Calculated properties

## AlSbTeZn in R3m, compare: mixture
LDA results
calculated LDA band gap: 1.09 eV